DFT results

We ran DFT-r2SCAN on Cs3Rh2Se4 in C2/c and found that its magnetic moment is 0.0 μB per atom.
We ran DFT-r2SCAN on ScTa2N2 in R-3m and found that its magnetic moment is 0.0 μB per atom.
When Rb2LiGaAs2 in Ibam is calculated with HSE06+D3, the magnetic moment is 0.0 μB per atom.
We ran r2SCAN+rVV10 on Ta2Co2AlSb in I-42d and found that its magnetic moment is 0.0 μB per atom.
We ran r2SCAN+rVV10 on Mg4N2S in Fd-3m and found that its magnetic moment is 0.0 μB per atom.
Experiment gives FeCo (Pm-3m) a saturation moment per atom of 2.4 μB (nearly complete atomic order). We ran BEEF-vdW on B2 FeCo and found that its magnetic moment is 2.3 μB per atom.
When CsYSc4Zr2N8 in P63/mmc is calculated with DFT-r2SCAN, the magnetic moment is 0.0 μB per atom.
We ran DFT-r2SCAN on Ni6CdZnB4 in Cm and found that its magnetic moment is 0.0 μB per atom.
We ran DFT-r2SCAN on Nd2YTaN4 in C2/c (remark: 4f moments left out) and found that its magnetic moment is 0.0 μB per atom.
We ran r2SCAN+rVV10 on HgZnSi2As4 in I-4 and found that its magnetic moment is 0.0 μB per atom.
When La3Ga14Pb2 in I4/mmm is calculated with DFT-r2SCAN, the magnetic moment is 0.0 μB per atom.
When Ti9O2N8 in C2/m is calculated with DFT-r2SCAN, the magnetic moment is 0.0 μB per atom.
We ran DFT-r2SCAN on Zr2Sn in P63/mmc and found that its magnetic moment is 0.0 μB per atom.
When Cs3ScAs2 in Ibam is calculated with DFT-r2SCAN, the magnetic moment is 0.0 μB per atom.
When Mg7Zn8AlOF31 in Cmm2 is calculated with r2SCAN+rVV10, the magnetic moment is 0.0 μB per atom.
When Sr3Ag2S4 in P63mc is calculated with r2SCAN+rVV10, the magnetic moment is 0.0 μB per atom.